Calculated properties

Within HSE06, SbSCl (P21/m, #11) is found to have a calculated band gap of 2.26 eV. Within r2SCAN+rVV10, Pb3Te2I2 (C2/m) is found to have a calculated band gap of 1.45 eV. Within HSE06, FeLi3F6 (R-3, #148) is found to have a calculated band gap of 5.44 eV. HoTlS2 (R-3m, #166) was studied in HSE06 (remark: 4f levels left out), where its calculated band gap equals 1.89 eV. AlLaPbS4 (P21, #4) was studied in an optimally tuned hybrid with spin-orbit coupling, where its calculated band gap equals 3.42 eV. Within HSE06, CuLiF4 (I4/mcm, #140) is found to have a calculated band gap of 3.71 eV. BiLi2Na (Fm-3m, #225) was studied in HSE06, where its calculated band gap equals 0.85 eV. Ba3O5H4 (P-3m1, #164) was studied in HSE06, where its calculated band gap equals 4.47 eV. demicheleite-(Br) (BiSBr) (Pnma) was studied in DD-RSH-CAM with spin-orbit coupling, where its calculated band gap equals 2.34 eV. In the lab, it shows a band gap of 1.88 eV (SbSI type). Within r2SCAN, ScH6P3O6 (R-3, #148) is found to have a calculated band gap of 5.80 eV. Within HSE06, W2MoS6 (Cm) is found to have a calculated band gap of 1.47 eV. W2O9B2 (Pc, #7) was studied in HSE06, where its calculated band gap equals 3.92 eV.